First-principles data

MnNiSSe (Pmm2), +1% uniaxial strain along [010]; PBEsol+DMFT; calculated energy gap: 0.0 eV
Lu-Pt-Ni compound LuPt$_{2}$Ni (P4/mmm); LDA; magnetic moment per atom: 0.1 μB per atom